Calculations on an Al antisite on the N site in w-aluminium nitride (charge -2, atom: Al with 5 Al at 2.22 to 2.76 Å, part of the defect) with HSE06 ΔSCF on r²SCAN geometries (remark: such values missed their lab check, which had only other elements) yield an Al 2p core-level shift relative to the perfect crystal of -6.50 eV.

With r²SCAN ΔSCF, we obtain for the H-Cl pair (H<sub>i</sub>–Cl<sub>O</sub>) in α-aluminium oxide (#167) (charge 0, atom: Al with 1 H at 1.54 Å, 4 O at 1.79 to 2.30 Å and 1 Cl at 2.38 Å, 1.5 Å from the defect) (remark: such values missed their lab check, which had only other elements) an Al 2p core-level shift relative to the perfect crystal of -0.28 eV, an initial-state term of ΔE<sub>B</sub>(Al 2p) (defective minus perfect crystal) of -0.02 eV and a final-state relaxation contribution to the Al 2p BE shift from the perfect-lattice value of -0.26 eV.

Calculations on an Al atom (bonded to 5 O at 1.83 to 1.97 Å; 1.7 Å into the amorphous Al2O3 from the interface at the Ga face (0001) of Al0.25Ga0.75N) in a stack of Al<sub>2</sub>O<sub>3</sub>/Al<sub>0.25</sub>Ga<sub>0.75</sub>N(0001) stack with HSE06 ΔSCF (remark: atoms' shifts narrowly missed their lab check; one small model of the interface; the glass has partly ordered; the frozen core made Al's shifts 12% off in test molecules; includes this model's interface dipole) yield an Al 2p XPS peak shift toward higher binding energy from the average position inside the Al<sub>0.25</sub>Ga<sub>0.75</sub>N of 1.56 eV.